PET-MAD-S 1.6 (machine-learned potential) gives In incorporated on the Ge sublattice (InGe) (3-fold site) in monoclinic Ge2SiC3 (space group Cm) (substituted fraction x = 1/12) a substitution energy of 1.15 eV.
DFT (PBE) gives the (110) surface of beta-SiC (20.0-Å-thick slab passivated with hydrogen) an electron affinity (EA) of 3.53 eV.
DFT (PBEsol) gives MnCrIr6Si8 (space group R3) a calculated density of 11.89 g/cm³, an average distance from each atom to its closest neighbor of 2.380 Å, a lattice parameter a of 6.672 Å, a cell length c of 16.14 Å, a mean Cr–neighbor distance (13 nearest neighbors) of 2.677 Å and a mean Mn–neighbor distance (13 nearest neighbors) of 2.666 Å.
DFT (PBE) predicts that the (010) surface of monoclinic GaAlB2N4 (space group Cm) (slab thickness = 4.2 Å) has an electron affinity (EA) of 3.89 eV.